According to PET-OMat-S (machine-learned potential), tetragonal BiTeU [P4/nmm, #129] (+3% (001) biaxial strain, out-of-plane dimension fixed) has an elastic strain energy of 21.64 meV/atom and a mean biaxial stress (tension positive) of 3.547 GPa.

At the r2SCAN+D3(BJ) level, Pt5PdS12 [C2/m] (+1.6% uniaxial strain along [100], other dimensions held) shows an elastic strain energy of 2.711 meV/atom and a σ (uniaxial, tension positive) of 2.929 GPa.

According to PET-OMat-S (machine-learned potential), tetragonal CoFe3MnNi [P4mm, #99] (+1.6% (001) biaxial strain, out-of-plane dimension fixed) has an elastic strain energy of 7.036 meV/atom and a mean biaxial stress (tension positive) of 6.019 GPa.

According to r2SCAN meta-GGA, tetragonal O3RuSr [I4/mcm, #140] (+2.4% biaxial strain parallel to (100)) (remark: doubtful) has an elastic strain energy of 12.38 meV/atom.

According to PET-OMat-S (machine-learned potential), rhombohedral Cr2HfN5Ti2 [R3m, #160] (+0.8% biaxial strain parallel to (0001)) has an elastic strain energy of 1.858 meV/atom and a mean biaxial stress (tension positive) of 3.792 GPa.

At the DFT (PBEsol) level, LiNbO3-type ZnTiO3 [R3c] (+2.4% uniaxial strain along [0001]) shows an elastic strain energy of 3.236 meV/atom and a σ (uniaxial, tension positive) of 4.660 GPa.

According to PET-OMAD-S (machine-learned potential), tetragonal BrCsIRb [P4/mmm, #123] (uniaxially strained by -1% along [100]) has an elastic strain energy of 0.174 meV/atom and a σ (uniaxial, tension positive) of -0.100 GPa.

At the MACE-MPA-0 (machine-learned potential) level, tetragonal Pt8Rh [I4/mmm, #139] (uniaxially strained by +1.5% along [001]) shows an elastic strain energy of 1.239 meV/atom and a σ (uniaxial, tension positive) of 1.736 GPa.

At the SevenNet-l3i5 (machine-learned potential) level, monoclinic CoFe9Pt2 [C2/m, #12] (+4.5% (001) biaxial strain, out-of-plane dimension fixed) shows an elastic strain energy of 57.55 meV/atom and a mean biaxial stress (tension positive) of 14.48 GPa.

According to r2SCAN meta-GGA, trigonal Cd6Hg2S7Se [P3m1, #156] (+2% biaxial strain parallel to (11-20)) has an elastic strain energy of 4.765 meV/atom and a mean biaxial stress (tension positive) of 1.592 GPa.

At the PET-OMAD-S (machine-learned potential) level, tetragonal CsH4PtRb [I-4m2, #119] (uniaxial strain ∥ [100]: +2%, transverse dimensions constant) shows an elastic strain energy of 0.498 meV/atom and a σ (uniaxial, tension positive) of 0.363 GPa.

According to DFT (PBEsol), monoclinic AgF6Rb2Tl [C2/m, #12] (uniaxially strained by +2% along [100]) has an elastic strain energy of 0.510 meV/atom and a σ (uniaxial, tension positive) of 0.546 GPa.

According to DFT (PBEsol), rock-salt YN [Fm-3m] (+1% uniaxial strain along [001]) has an elastic strain energy of 1.341 meV/atom and a σ (uniaxial, tension positive) of 2.991 GPa.

According to HSE06 hybrid DFT, tetragonal CuNi3Pt4 [P4/mmm, #123] (uniaxially strained by +3% along [001]) (remark: doubtful) has an elastic strain energy of 5.278 meV/atom and a σ (uniaxial, tension positive) of 3.947 GPa.

According to MACE-MPA-0 (machine-learned potential), SnWO5 [C2] (+2% uniaxial strain along [010]) has an elastic strain energy of 2.046 meV/atom and a σ (uniaxial, tension positive) of 2.615 GPa.

According to DFT (PBEsol), hexagonal Ir6MoNb [P-6m2, #187] (uniaxially strained by +2.4% along [1-100]) has an elastic strain energy of 13.35 meV/atom and a σ (uniaxial, tension positive) of 12.18 GPa.

According to SevenNet-l3i5 (machine-learned potential), tetragonal Pt4Ru5 [I4/mmm, #139] (uniaxial strain ∥ [110]: +3%, transverse dimensions constant) has an elastic strain energy of 13.32 meV/atom and a σ (uniaxial, tension positive) of 9.240 GPa.

At the PET-MAD-S 1.6 (machine-learned potential) level, trigonal F6NaRhSr [P312, #149] (+2.4% biaxial strain parallel to (0001)) shows an elastic strain energy of 2.896 meV/atom and a mean biaxial stress (tension positive) of 1.280 GPa.

At the WC level, Si [Ia-3] (+3.6% uniaxial strain along [001]) shows an elastic strain energy of 11.51 meV/atom and a σ (uniaxial, tension positive) of 5.541 GPa.

According to PET-OMat-S (machine-learned potential), trigonal Mo4Ti5 [P-3m1, #164] (+2.4% (10-10) biaxial strain, out-of-plane dimension fixed) has an elastic strain energy of 17.58 meV/atom and a mean biaxial stress (tension positive) of 6.924 GPa.

According to SevenNet-l3i5 (machine-learned potential), orthorhombic CrHf2N4Ti [Pmm2, #25] (+0.8% biaxial strain parallel to (100)) has an elastic strain energy of 1.520 meV/atom and a mean biaxial stress (tension positive) of 2.853 GPa.

At the GFN1-xTB (tight binding) level, 2H-WS2 [P63/mmc] (+3.6% shear strain between [1-100] and [0001]) shows an elastic strain energy of 0.805 meV/atom and a shear stress σ_s of 0.387 GPa.

At the CHGNet 0.3.0 (machine-learned potential) level, hexagonal AlPtZr [P-62m, #189] (uniaxially strained by -2% along [1-100]) shows an elastic strain energy of 1.003 meV/atom and a σ (uniaxial, tension positive) of -0.873 GPa.

At the PET-OMat-S (machine-learned potential) level, tetragonal Te4V5 [I4/m, #87] (+1.5% [001]/[110] shear strain) shows an elastic strain energy of -4.700 meV/atom and a shear stress σ_s of 0.533 GPa.

According to mBEEF, trigonal AsHgSb [P3m1, #156] (+1% biaxial strain parallel to (0001)) (remark: doubtful) has an elastic strain energy of 0.513 meV/atom.

According to DFT (PBEsol), tetragonal GeSn4Te5 [I4, #79] (+2% biaxial strain parallel to (001)) has an elastic strain energy of 9.315 meV/atom and a mean biaxial stress (tension positive) of 2.478 GPa.

According to SevenNet-0 (machine-learned potential), trigonal AlGeHSr [P3m1, #156] (+2% biaxial strain parallel to (10-10)) has an elastic strain energy of 2.866 meV/atom and a mean biaxial stress (tension positive) of 1.127 GPa.

According to PET-OMAD-S (machine-learned potential), Ni2B [I4/mcm] (+2.25% shear strain between [001] and [100]) has an elastic strain energy of 1.214 meV/atom and a shear stress σ_s of 2.023 GPa.

At the DFT (PBEsol) level, orthorhombic K2O4PTl [Imm2, #44] (-0.75% biaxial strain parallel to (001)) shows an elastic strain energy of 0.656 meV/atom and a mean biaxial stress (tension positive) of -0.588 GPa.

According to EAM (force field), trigonal CuNi2 [P-3m1, #164] (-0.75% biaxial strain parallel to (0001)) has an elastic strain energy of 1.457 meV/atom and a mean biaxial stress (tension positive) of -2.839 GPa.

At the Stillinger-Weber (force field) level, rhombohedral Hg3Se3Te4Zn4 [R3m, #160] (-2% biaxial strain parallel to (0001)) shows an elastic strain energy of 6.201 meV/atom and a mean biaxial stress (tension positive) of -1.886 GPa.

At the CHGNet 0.3.0 (machine-learned potential) level, orthorhombic CuKS3U [Cmcm, #63] (uniaxially strained by +0.5% along [001]) shows an elastic strain energy of 0.079 meV/atom and a σ (uniaxial, tension positive) of 0.232 GPa.